Calculated properties

InNi3Sn3 (space group Cm); HSE06 (remark: doubtful: it includes the strain energy of another functional's geometry); enthalpy of formation: -0.2 eV/atom
orthorhombic FeMn (space group Pmma); BEEF-vdW (remark: doubtful); enthalpy of formation: 0.1 eV/atom
Ni3AgCuGa3 (space group Pmm2); SevenNet-0 (machine-learned potential); enthalpy of formation: -0.2 eV/atom
tetragonal Mn3Co4Ga (space group I4/mmm); r2SCAN; enthalpy of formation: -0.2 eV/atom
rhombohedral TiSn3S6Se2 (space group R-3m); HSE06 (remark: doubtful: it includes the strain energy of another functional's geometry); enthalpy of formation: -0.6 eV/atom
monoclinic SbGaSe2Te (space group Cm); r2SCAN+D3(BJ); enthalpy of formation: -0.3 eV/atom
trigonal La3In2Ga (space group P-3m1); LDA (remark: doubtful: it includes the strain energy of another functional's geometry); enthalpy of formation: -0.5 eV/atom
tetragonal MnFe6Co (space group P4/mmm); SevenNet-l3i5 (machine-learned potential); enthalpy of formation: 0.0 eV/atom